Simulation summary

Crystal	Space group	Method	Remark	Largest atom-resolved magnetic moment [μ_B]	Saturation magnetisation μ_0M_s [T]	Magnitude of the spin polarisation P at the Fermi energy [%]	Energy advantage of parallel spin alignment over the best alternative arrangement [meV per magnetic atom]
AgCu4ZnO8	Cm, monoclinic	r2SCAN meta-GGA	the magnetic order is undecided	0.98	0.55	13	0.0
TiSbTe	P4/nmm, tetragonal	r2SCAN meta-GGA	-	0.90	0.00	0.00	-20